First-principles data

## CaNi2AgZn2 (P-3m1)
SevenNet-l3i5 (machine-learned potential) results
bulk elastic modulus: 70 GPa

## Co4ZrTaSi4 (Cmmm, #65)
PET-OMat-S (machine-learned potential) results
bulk elastic modulus: 188 GPa

## FrLuTe2 (P6_3/mmc, #194)
HISS results
bulk elastic modulus: 31 GPa

## W2Mn3CoGa2 (I4mm, #107)
PBEsol results
bulk elastic modulus: 249 GPa

## MgLaNi2Ge2 (P-3m1, #164)
PET-OMat-S (machine-learned potential) results
bulk elastic modulus: 92 GPa

## In2Ga3P2Sb3 (R3m, #160)
PBEsol results
bulk elastic modulus: 55 GPa

## CsBrCl2 (R-3m)
LDA results
bulk elastic modulus: 20 GPa

## MgBiO3 (R-3, #148)
BEEF-vdW results
bulk elastic modulus: 110 GPa

## Hg2Zn2Se3Te (Pm, #6)
Stillinger-Weber (force field) results
bulk elastic modulus: 59 GPa

## Cu3In2AlO6 (C2/m)
PET-OMat-S (machine-learned potential) results
bulk elastic modulus: 136 GPa

## Sc4AlN5 (I4/m, #87)
PET-OMAD-S (machine-learned potential) results
bulk elastic modulus: 209 GPa

## CuAu-ordered copper indium sulfide (P-4m2, #115)
PBEsol results
bulk elastic modulus: 76 GPa
experiment: CuInS2 (chalcopyrite, I-42d): bulk modulus 71.1 GPa